First-principles data

V4Co5Sb5 (space group I-4), at 600 K by r²SCAN → upper cut-off frequency enclosing 50% of the integrated spectral thermal conductivity κ(ω) for 100 nm grains 68 cm⁻¹, upper cut-off frequency enclosing 90% of the integrated spectral thermal conductivity κ(ω) for 100 nm grains 142 cm⁻¹
DyBi<sub>2</sub>O<sub>4</sub>Br (space group P4/mmm), at 600 K by r²SCAN → upper cut-off frequency enclosing 50% of the integrated spectral thermal conductivity κ(ω) for 100 nm grains 63 cm⁻¹, upper cut-off frequency enclosing 90% of the integrated spectral thermal conductivity κ(ω) for 100 nm grains 329 cm⁻¹
BaGeTeO<sub>6</sub> (space group P312), at 300 K by r²SCAN → upper cut-off frequency enclosing 50% of the integrated spectral thermal conductivity κ(ω) for 100 nm grains 94 cm⁻¹, upper cut-off frequency enclosing 90% of the integrated spectral thermal conductivity κ(ω) for 100 nm grains 298 cm⁻¹
Ti2Pt2InBi (space group I-42d), at 600 K by r²SCAN → upper cut-off frequency enclosing 50% of the integrated spectral thermal conductivity κ(ω) for 100 nm grains 51 cm⁻¹, upper cut-off frequency enclosing 90% of the integrated spectral thermal conductivity κ(ω) for 100 nm grains 104 cm⁻¹
AgPd<sub>2</sub>(PO<sub>4</sub>)<sub>2</sub> (space group Fddd), at 300 K by r²SCAN → upper cut-off frequency enclosing 50% of the integrated spectral thermal conductivity κ(ω) for 100 nm grains 66 cm⁻¹, upper cut-off frequency enclosing 90% of the integrated spectral thermal conductivity κ(ω) for 100 nm grains 191 cm⁻¹
Ti<sub>2</sub>Pt<sub>2</sub>GaSb (space group I-42d), at 300 K by r²SCAN → upper cut-off frequency enclosing 50% of the integrated spectral thermal conductivity κ(ω) for 100 nm grains 69 cm⁻¹, upper cut-off frequency enclosing 90% of the integrated spectral thermal conductivity κ(ω) for 100 nm grains 130 cm⁻¹
YAg<sub>2</sub>ScO<sub>4</sub> (space group P-3m1), at 600 K by r²SCAN → upper cut-off frequency enclosing 50% of the integrated spectral thermal conductivity κ(ω) for 100 nm grains 110 cm⁻¹, upper cut-off frequency enclosing 90% of the integrated spectral thermal conductivity κ(ω) for 100 nm grains 269 cm⁻¹
Ba<sub>2</sub>Ag<sub>2</sub>ThSe<sub>5</sub> (space group C2/m), at 300 K by r²SCAN+rVV10 → upper cut-off frequency enclosing 50% of the integrated spectral thermal conductivity κ(ω) for 100 nm grains 33 cm⁻¹, upper cut-off frequency enclosing 90% of the integrated spectral thermal conductivity κ(ω) for 100 nm grains 81 cm⁻¹
Ca2FeGaO5 (space group Pnma), at 300 K by r²SCAN+U → upper cut-off frequency enclosing 50% of the integrated spectral thermal conductivity κ(ω) for 100 nm grains 79 cm⁻¹, upper cut-off frequency enclosing 90% of the integrated spectral thermal conductivity κ(ω) for 100 nm grains 319 cm⁻¹
Pb2Ge(SeO3)4 (space group P21/c), at 300 K by r²SCAN → upper cut-off frequency enclosing 50% of the integrated spectral thermal conductivity κ(ω) for 100 nm grains 34 cm⁻¹, upper cut-off frequency enclosing 90% of the integrated spectral thermal conductivity κ(ω) for 100 nm grains 194 cm⁻¹
LaAs<sub>2</sub>P<sub>3</sub> (space group P2<sub>1</sub>/m), at 300 K by r²SCAN → upper cut-off frequency enclosing 50% of the integrated spectral thermal conductivity κ(ω) for 100 nm grains 66 cm⁻¹, upper cut-off frequency enclosing 90% of the integrated spectral thermal conductivity κ(ω) for 100 nm grains 215 cm⁻¹
MgCdSn2As4 (space group I-4), at 600 K by r²SCAN+rVV10 → upper cut-off frequency enclosing 50% of the integrated spectral thermal conductivity κ(ω) for 100 nm grains 40 cm⁻¹, upper cut-off frequency enclosing 90% of the integrated spectral thermal conductivity κ(ω) for 100 nm grains 100 cm⁻¹
Zn<sub>2</sub>Al<sub>3</sub>CrO<sub>8</sub> (space group R-3m), at 600 K by r²SCAN+U → upper cut-off frequency enclosing 50% of the integrated spectral thermal conductivity κ(ω) for 100 nm grains 123 cm⁻¹, upper cut-off frequency enclosing 90% of the integrated spectral thermal conductivity κ(ω) for 100 nm grains 329 cm⁻¹
Cr2Se3S (space group P3m1), at 600 K by r²SCAN+rVV10 → upper cut-off frequency enclosing 50% of the integrated spectral thermal conductivity κ(ω) for 100 nm grains 79 cm⁻¹, upper cut-off frequency enclosing 90% of the integrated spectral thermal conductivity κ(ω) for 100 nm grains 127 cm⁻¹
Tb<sub>3</sub>FeGaS<sub>7</sub> (space group P6<sub>3</sub>), at 300 K by r²SCAN → upper cut-off frequency enclosing 50% of the integrated spectral thermal conductivity κ(ω) for 100 nm grains 39 cm⁻¹, upper cut-off frequency enclosing 90% of the integrated spectral thermal conductivity κ(ω) for 100 nm grains 132 cm⁻¹
AgInGeSe<sub>4</sub> (space group I-4), at 300 K by r²SCAN+rVV10 → upper cut-off frequency enclosing 50% of the integrated spectral thermal conductivity κ(ω) for 100 nm grains 31 cm⁻¹, upper cut-off frequency enclosing 90% of the integrated spectral thermal conductivity κ(ω) for 100 nm grains 62 cm⁻¹